reaction Si3H8* → SiH3SiHSiH3* + H* on Si-terminated CoSi2(111) precovered with 6.3 CH2CHCH2 per nm², 1.12 nm² cell | harmonic transition-state theory on RPBE//rev-vdW-DF2 (remark: the surface itself rearranges; an adsorbed state may be short-lived; the search may have missed a lower arrangement of the layer; the barrier may be too low, as DFT didn't follow the whole path) | log10 of the reverse rate coefficient in s⁻¹ per surface site at 300 °C, for unit coverages of the reacting species: -1.3
reaction Ru(cyclo[C(CHCH3)CHCHCHCH])(dmpd)* → Ru(dmpd)* + cyclo[C(CHCH3)CHCHCHCH]* on Ru(10-11), dmpd: 2,4-dimethylpentadienyl | RPBE//rev-vdW-DF2 (remark: close to its periodic image, so may depend on the cell's size; the barrier may be too low, as DFT didn't follow the whole path; the saddle is mainly another motion than the bond's breaking) | energy barrier for the surface reaction from the adsorbed initial state: 0.41 eV
alpha-Al2O3 (R-3c), F on O's site next to interstitial H, charge -2 | r²SCAN (remark: leaves out electrons in basins with no nucleus) | 2-atom average of the O net atomic charge (Bader) at 2.8 Å from the defect center: -1.69 e | Bader partial charge q on one aluminum atom lying 2.9 Å from the defect center: 2.50 e | Bader partial charge q on one oxygen atom lying 2.9 Å from the defect center: -1.65 e | Bader partial charge q on one oxygen atom lying 3.0 Å from the defect center: -1.69 e | Bader partial charge q on one oxygen atom lying 3.1 Å from the defect center: -1.67 e | 2-atom average of the O net atomic charge (Bader) at 3.2 Å from the defect center: -1.69 e
beta-Si3N4, C-on-N substitution (CN), charge 0, spin 1/2, on the N site with 3 Si at a mean 1.73 Å, about C3h symmetry, nucleus: C with 3 Si at 1.81 Å, part of the defect and with the most spin | HSE | ¹³C hyperfine A-tensor eigenvalue closest to zero: -8.39 MHz | principal ¹³C hyperfine coupling constant of intermediate magnitude: -8.39 MHz | principal ¹³C hyperfine coupling constant of largest magnitude: 188 MHz | part of the ¹³C hyperfine constant a_iso due to core-electron spin polarization: -74.9 MHz
Ni3Si (Pm-3m), Si on Ni's site paired with one Ni vacancy | GGA-PBEsol (remark: not checked against measurements) | pairing energy (positive if bound) for Ni vacancy and Si on Ni's site: 0.13 eV
MoSi2 (I4/mmm), Li on Mo's site, rich limits set by the pure elements or spontaneous vacancies, ignoring other compounds | r²SCAN (remark: not checked against measurements; may not be converged with the cell's size) | defect formation energy of dissolved Li, Mo-rich chemical potentials, bulk Li reference: 2.93 eV | defect formation energy of dissolved Li, Si-rich chemical potentials, bulk Li reference: 1.52 eV
dried amorphous SiO2, with strained, exposed Si and 1.4 free OH per nm², surface Si atom (bonded to 3 O, and to N of the adsorbate; 1.3 Å below the adsorbate-free surface's top heavy atom; one of 3 alike) beside reacted Hf(NEtMe)4 (split into C6H16HfN2 (on O and Si) and 2 × C3H8N (on Si)), coverage 0.69 per nm² | HSE06 ΔSCF on r²SCAN+rVV10 geometries (remark: its lab check passed, but had no case like this; one small patch, and a learned potential made the glass; the surface is metastable, as it has a lower form; other products may be lower) | Si 2p3/2 binding energy (referenced to the vacuum level of the adsorbate-free surface, calibrated to one measured line): 107.73 eV | EB(Si 2p3/2) − EB(substrate Si 2p3/2): -1.12 eV
monoclinic HfO2 (P21/c, monoclinic), F-on-O substitution neighboring a H interstitial (F_{O}–H_{i}), on the O site with 3 Hf neighbours at a mean 2.08 Å, net spin 1 μB at charge +1 and 0 μB at charge 0, in a metastable form at charge 0 | HSE06 + one-dimensional multiphonon theory (remark: one charge is never the lowest (negative U); a lower electronic state was found; near or past the s-wave limit, so it only shows fast capture; such values missed their lab check badly, and real capture can be far faster) | electron trapping cross-section at 300 K, direct multiphonon mechanism, trap charge +1 before capture: 3.5e-13 cm² | electron trapping cross-section at 150 K, direct multiphonon mechanism, trap charge +1 before capture: 6.6e-13 cm² | electron trapping cross-section at 450 K, direct multiphonon mechanism, trap charge +1 before capture: 2.5e-13 cm² | direct multiphonon electron capture coefficient at 300 K for the defect in charge state +1: 3.2e-06 cm³/s | thermal activation energy of σn near 300 K, electron capture at q = +1: -0.02 eV
rutile TiO2 with 1 Al for Ti and 1 Ta for Ti in 8 formula units, lowest arrangement found, (110) film at 0% biaxial strain, space group Cm | GGA-PBEsol (remark: not checked against measurements; for one orientation of the dopants) | frequency of the lowest optical mode at Γ in the 24-atom cell without LO-TO splitting: 52 cm-1 | frequency of the highest zone-center optical mode (24 atoms per cell, no LO/TO splitting): 837 cm-1
3C-SiC (F-43m), W migration by the interstitial mechanism, path: the lowest for long-range travel, charge +1 | r²SCAN (remark: not checked against measurements) | energy barrier to migration with the cell volume changed hydrostatically by -1.5%: 1.335 eV | energy barrier to migration with the cell volume changed hydrostatically by +1.5%: 1.444 eV | Em at -2% biaxial (001) in-plane strain, most favourable orientation: 1.334 eV | Em at +2% biaxial (001) in-plane strain, most favourable orientation: 1.512 eV | activation energy for migration in the most favorable orientation, uniaxially stressed along [110] to -1% strain: 1.445 eV | activation energy for migration in the most favorable orientation, uniaxially stressed along [110] to +1% strain: 1.404 eV
F-for-O substitution in amorphous In-Ga oxide with 3 In to every 1 Ga, Fermi level at the conduction band minimum, against ½F2 and ½O2 | r²SCAN (remark: a learned potential made the glass; not checked against measurements; some sites trap no further electrons; some of its traps are shallow in r2SCAN, and may ionise in a larger cell) | SD of E_form over sites (charge state -1): 0.71 eV
the gas-phase reaction Ru(PF3)3 → Ru(PF3)2 + PF3 | a collision-limit estimate on CCSD(T)//PBE0-D3(BJ) (remark: not checked against measurements; a ground state's spin is unsure) | log10 of the upper limit to the high-pressure-limit rate constant (s⁻¹) at 200 °C: 1.6 | log10 of the upper limit to the high-pressure-limit rate constant (s⁻¹) at 300 °C: 4.6 | log10 of the upper limit to the high-pressure-limit rate constant (s⁻¹) at 400 °C: 6.7
a 2-atom Pt cluster on monolayer 1T-HfS2, lowest form found, including any reaction with the surface | rev-vdW-DF2 (remark: the same calculation in r2SCAN+rVV10 missed its lab check; it reacts with the surface, and a lower structure may well be missing; the program warned about an electronic state) | Eb/n relative to isolated gas-phase atoms (positive = bound): 4.73 eV
gas-phase reaction AuMe3(PF3) → AuMe3 + PF3 | CCSD(T)//PBE0-D3(BJ) | BDE at 298 K: 106.2 kJ mol⁻¹
Ga_Mo in free-standing monolayer 2H-MoS2 | rev-vdW-DF2 (remark: such values missed their lab check) | E(-1/-2) - E_VBM: 1.87 eV | E_CBM - E(-1/-2): -0.15 eV | ε(-1/-2) vs. vacuum: -4.29 eV
gaseous GaH2Ph, name: dihydrido(phenyl)gallium | PBE0-D3(BJ)//ωB97X-D3(BJ) (remark: not checked against measurements) | vertical ionization energy: 9.19 eV | adiabatic IE: 8.77 eV | vertical electron affinity: 0.35 eV | adiabatic EA: 0.45 eV | first VDE of the corresponding monoanion: 1.01 eV
the gas-phase dissociative ionization e⁻ + MoCl5(NHMe) → MoCl5 + NHMe⁺ (rearranged) + 2 e⁻ | r²SCAN-D4//ωB97X-D3(BJ) (remark: not checked against measurements) | minimum energy thermochemically required for the reaction at 0 K: 7.79 eV
oxygen-deficient antipolar Pbca ZrO2 with cation fractions of 3.12% La and 3.12% Gd compensated by vacancies at 1.56% of the oxygen positions, stress-free, one quasi-random Zr30LaGdO63 cell | r²SCAN (remark: not checked against measurements) | smallest of the three pseudocubic lattice parameters: 5.066 Å | pseudocubic lattice parameter bpc, with apc ≤ bpc ≤ cpc: 5.135 Å | max(apc, bpc, cpc): 5.292 Å
the gas-phase dissociation MoCp2(OH) → MoCp(OH) + Cp | PBE0-D3(BJ)//ωB97X-D3(BJ) (remark: not checked against measurements) | dissociation energy at 0 K: 3.10 eV
single gas-phase pair of neutral Cl and Tc atoms, lowest electronic state found, positive if the Tc end is positive | scalar-relativistic r²SCAN | dipole moment function μ(R) at R = 2 Å: 2.75 D
clean Cu(111), tetrakis(tert-butoxo)hafnium adsorbed on a full inhibitor layer of ethanol (bound by EtOH → C2H5O* + ½ H2; 4.7 per nm²), 1.48 nm² cell | rev-vdW-DF2//r²SCAN+rVV10 (remark: not checked against measurements; the inhibitors move aside, over an unknown barrier) | non-dissociative adsorption energy (negative if bound): -0.73 eV
vapor-phase conversion of GeCl4 and AlI3 into GeCl3I and AlClI2 by exchange of ligands | ωB97X-D3(BJ) | length of the newly formed Ge–I bond in the first product: 2.45 Å | MBO(Ge–I) for the new bond in the first product: 1.11 | charge on Ge in the first product from Hirshfeld population analysis: 0.36 e
bixbyite In2O3, N-on-O substitution neighboring a H interstitial (N_{O}–H_{i}), charge +1, spin 1/2, about C1 symmetry | PBEsol on HSE06 geometries (remark: this charge is never the stable one) | net spin magnetization summed over all H sites: 0.00 electrons | net spin magnetization summed over all In sites: 0.00 electrons | net spin magnetization summed over all N sites: 0.73 electrons | net spin magnetization summed over all O sites: 0.27 electrons
the reaction Si3H8* + Cl* → SiH3SiH2SiH2* + HCl* on Si-terminated IrSi(011) (axes b < a < c) | harmonic transition-state theory on RPBE//rev-vdW-DF2 (remark: an adsorbate has partly split; only an estimate, as no saddle converged; further bonds break past the saddle) | log10 of the reverse rate coefficient in s⁻¹ per surface site at 300 °C, for unit coverages of the reacting species: 4.0
atomic Si on the ferromagnetic Co(0001) surface, 2.1 Si atoms/nm², most stable site | r²SCAN+rVV10 on rescaled rev-vdW-DF2 geometries (remark: the same calculation in rev-vdW-DF2 missed its lab check on pure metals) | adsorption energy (Si taken from solid Si, negative if exothermic): -0.02 eV
R-type WS2 homobilayer switching from AbA BcB to AbA CaC stacking by interlayer sliding, under a vertical pressure of 4 GPa, sites lettered from the bottom, anions in capitals | rev-vdW-DF2 (remark: not checked against measurements; sensitive to the choice of valence shells) | energy per unit length of a shear soliton (FK model): 1.552 eV/nm | tensile domain wall energy (Frenkel-Kontorova model): 2.466 eV/nm | width of a tensile domain wall in the Frenkel–Kontorova model: 4.23 nm
single F adatom on the Al(111) surface | RPBE (remark: the same calculation in r2SCAN+rVV10 missed its lab check on barriers) | hopping barrier along the easiest diffusion direction: 0.295 eV
gas-phase reaction Bi(iPr)3 → Bi(iPr)2 + iPr | r²SCAN-D4//PBE0-D3(BJ) (remark: not checked against measurements) | BDE at 298 K: 160.8 kJ mol⁻¹
gas-phase dissociative electron attachment e⁻ + Te(OEt)2 → Te(OEt) + OEt⁻ | ωB97M-V//ωB97X-D3(BJ) (remark: not checked against measurements) | minimum energy thermochemically required for the reaction at 0 K: 0.75 eV
low-density a-InGaZnO4 (ρ = 5.53 g/cm³), Zn atom (with a share of the trapped electrons; neighbours O at 2.01, 2.01 and 2.06 Å; nearest metal Ga at 2.51 Å; 1.76 Å from the defect) at an O vacancy (charge 0; the missing O was bonded to 1 In, 2 Ga and 1 Zn; nearest metals Ga at 1.7 Å, Zn at 1.8 Å, In at 2.4 Å, Ga at 2.5 Å and Ga at 3.4 Å) | r²SCAN (remark: a learned potential made the glass) | change in atomic-sphere s occupancy Δns (same atom, with the defect minus without): 0.06
Gd–Si co-doped polar o-phase HfO2 (Pca2_1) with Gd on 6.25% and Si on 3.12% of cation sites, compensated by vacancies on 1.56% of O sites, stress-free, one quasi-random Hf29Gd2SiO63 cell, single domain, axis 1 the long one and 3 along the polarization as counted from fluorite | HSE (remark: not checked against measurements) | piezoelectric coefficient e33: -0.86 C/m2 | piezoelectric coefficient e31: -1.17 C/m2 | piezoelectric coefficient e32: -0.98 C/m2 | piezoelectric coefficient e15: -0.08 C/m2 | piezoelectric coefficient e24: 0.58 C/m2
TiF4* + AlH2* -> AlH2F* + TiF3* on γ-TiAl(110) with Al termination | harmonic transition-state theory on rev-vdW-DF2 (remark: this method missed its lab check on barriers; a bond is so stretched that an adsorbate may be little more than its pieces) | log10 of the reverse rate coefficient in s⁻¹ per surface site at 300 °C, for unit coverages of the reacting species: 10.2